{"compound": "YNiGa₂", "space_group": "R3̄m", "method": "DFT-PBEsol", "Debye temperature from elastic constants [K]": 355.5}